Computed values

Task: estimate the LDA result for HfGeO4 (space group I41/amd).
Answer: elastic Debye temperature 518.3 K

Task: estimate the PBEsol result for PdKCsO2 (space group C2/m, no. 12).
Answer: elastic Debye temperature 235.3 K

Task: estimate the PBEsol result for AlNi2Mo (space group P4/mmm, no. 123).
Answer: elastic Debye temperature 501.8 K

Q: What does r2SCAN give for NbMo2C2N (space group Amm2)?
A: The elastic Debye temperature is 793.7 K.

Task: estimate the PBEsol result for CdFr2H4 (space group I4/mmm, no. 139).
Answer: elastic Debye temperature 153.0 K

Task: estimate the MACE-MPA-0 (machine-learned potential) result for AlZn2Pt (space group P4/mmm, no. 123).
Answer: elastic Debye temperature 257.4 K

Q: What does PBEsol give for Cs3Br2I (space group P-3m1, no. 164)?
A: The elastic Debye temperature is 106.2 K.

Task: estimate the PBEsol result for Ag2CaS2 (space group P-3m1, no. 164).
Answer: elastic Debye temperature 292.6 K

Q: What does HSE06 give for GaZr2N (space group R-3m, no. 166)?
A: The elastic Debye temperature is 472.7 K.

Q: What does MACE-MPA-0 (machine-learned potential) give for CdInGaSiO6 (space group R3)?
A: The elastic Debye temperature is 492.1 K.

Task: estimate the HSE06 result for CuTiB (space group Cmcm, no. 63).
Answer: elastic Debye temperature 700.9 K

Task: estimate the PBEsol result for ScHfZnIn (space group P4mm).
Answer: elastic Debye temperature 262.2 K